| compound | space group | system | method | remark | result |
|---|---|---|---|---|---|
| tetragonal Cu₂InAlTe₄ (copper indium aluminum telluride) | #82 | mobile electrons | r²SCAN + SOC | The undoped crystal's own electrons and holes change the coefficient by 10 μV/K or more up to 10¹⁸ per cm³ at 900 K, and the second set's often at heavier doping and lower temperature too. Those values hang on the gap, and on giving electrons and holes the same relaxation time. r2SCAN usually makes a gap too narrow. HSE06 gives these bands a gap of 1.34 eV | highest power factor over relaxation time (300 K) 6.4 ×10¹⁰ W/(m K² s); highest power factor over relaxation time (600 K) 21 ×10¹⁰ W/(m K² s); highest power factor over relaxation time (900 K) 36 ×10¹⁰ W/(m K² s) |
| CaAl2Te4 | P4/nbm | holes | HSE06 + SOC | - | highest power factor over relaxation time (300 K) 10 ×10¹⁰ W/(m K² s); highest power factor over relaxation time (600 K) 21 ×10¹⁰ W/(m K² s); highest power factor over relaxation time (900 K) 32 ×10¹⁰ W/(m K² s) |
| orthorhombic TlCu₂TaS₄ (thallium copper tantalum sulfide) | #40 | mobile electrons | r²SCAN + SOC | - | highest power factor over relaxation time (300 K) 7.1 ×10¹⁰ W/(m K² s); highest power factor over relaxation time (600 K) 16 ×10¹⁰ W/(m K² s); highest power factor over relaxation time (900 K) 20 ×10¹⁰ W/(m K² s) |
| cubic Bi₄Ge₃O₁₂ | #220 | mobile electrons | HSE06 + SOC | - | highest power factor over relaxation time (300 K) 10 ×10¹⁰ W/(m K² s); highest power factor over relaxation time (600 K) 12 ×10¹⁰ W/(m K² s); highest power factor over relaxation time (900 K) 13 ×10¹⁰ W/(m K² s) |
| rhombohedral As₂S₂Se | #166 | mobile electrons | HSE06 + SOC | - | highest power factor over relaxation time (with a coefficient of at least 100 microvolt per K, 300 K) 7.0 ×10¹⁰ W/(m K² s) |
| tetragonal AgBiCr₂O₈ (silver bismuth chromium oxide) | #82 | free holes | HSE06 + SOC | The holes are so heavy that they may hop rather than move in bands, which the calculation assumes | highest power factor over relaxation time (300 K) 12 ×10¹⁰ W/(m K² s); highest power factor over relaxation time (600 K) 15 ×10¹⁰ W/(m K² s); highest power factor over relaxation time (900 K) 15 ×10¹⁰ W/(m K² s) |
| orthorhombic Ca₃VN₃ (calcium vanadium nitride) | #63 | mobile electrons | r²SCAN + SOC | The undoped crystal's own electrons and holes change the coefficient by 10 μV/K or more up to 10¹⁹ per cm³ at 900 K, and the second set's often at heavier doping and lower temperature too. Those values hang on the gap, and on giving electrons and holes the same relaxation time. r2SCAN usually makes a gap too narrow. HSE06 gives these bands a gap of 1.89 eV | highest power factor over relaxation time (300 K) 11 ×10¹⁰ W/(m K² s); highest power factor over relaxation time (600 K) 34 ×10¹⁰ W/(m K² s); highest power factor over relaxation time (900 K) 47 ×10¹⁰ W/(m K² s) |
| tetragonal BaGaAlS₄ (barium gallium aluminum sulfide) | #125 | free holes | r²SCAN + SOC | - | highest power factor over relaxation time (300 K) 12 ×10¹⁰ W/(m K² s); highest power factor over relaxation time (600 K) 24 ×10¹⁰ W/(m K² s); highest power factor over relaxation time (900 K) 31 ×10¹⁰ W/(m K² s) |